First-principles data

| compound | symmetry | method | average volume per atom [Å^3/atom] |
|---|---|---|---|
| ordered AlAs0.2Sb0.8 | Imm2, orthorhombic | PET-MAD-S 1.6 (machine-learned potential) | 28.1 |
| CdSTe2Zn2 | Imm2, orthorhombic | SevenNet-l3i5 (machine-learned potential) | 28.3 |
| Ag5Ti | P-62m, hexagonal | GGA-PBEsol | 16.5 |
| ZrTaO4F | P2221 | HSE06 | 13.2 |